triclinic Y6PbGe3Si4 (P1, no. 1), biaxially strained by -4.5% in the (001) plane
functional: DFT (r2SCAN)
near-Fermi-level density of states (DOS, window half-width ≈ 0.4 eV): 0.385 states/eV per atom
energy relative to the unstrained structure: 55.22 meV atom⁻¹
mean in-plane stress (negative in compression): -9.401 GPa

HoInSe2 (R-3m)
functional: PET-OMat-S (machine-learned potential)
atomic volume: 28.7 A^3/atom

trigonal Y3PSb2 (P-3m1, no. 164)
functional: hybrid DFT (HSE06)
near-Fermi-level density of states (DOS, window half-width ≈ 0.2 eV): 0.111 states/eV per atom
arithmetic mean of the Voigt and Reuss shear moduli: 46.47 GPa
polycrystalline Young's modulus (Hill): 114.6 GPa
C11: 126.8 GPa
C12: 36.87 GPa
C13: 49.34 GPa

ZrVCu2Ga4 (P4mm), -1.5% uniaxial strain along [100]
functional: DFT (r2SCAN)
near-Fermi-level density of states (DOS, window half-width ≈ 0.2 eV): 0.510 states/eV per atom
energy relative to the unstrained structure: 1.569 meV atom⁻¹
uniaxial normal stress (compression negative): -2.258 GPa

monoclinic Ca3La3As2PS3 (Cm, no. 8), in the unit cell of Ca3Y3As2PS3
functional: DFT (PBEsol)
remark: doubtful: the gap is so narrow that the bands may be crossed or inverted
calculated minimum vertical band gap: 0.516 eV

NbV5 (Cmmm), -1.5% biaxial strain in the (001) plane
functional: hybrid DFT (HSE06)
calculated band-gap energy: 0.00 eV

orthorhombic disilver trioxide (Ag2O3) (Fdd2, no. 43), +2.25% shear, axes [010] and [001]
functional: hybrid DFT (HSE06)
avg. NN distance r_NN: 1.960 Å
minimum distance from Ag to its nearest neighbors: 1.938 Å
longest Ag bond length in the first coordination shell: 2.043 Å

tetragonal FePd8 (I4/mmm, no. 139)
functional: EAM (force field)
minimum optical phonon frequency ω_min at the Γ point (imaginary modes negative): 105.0 cm^-1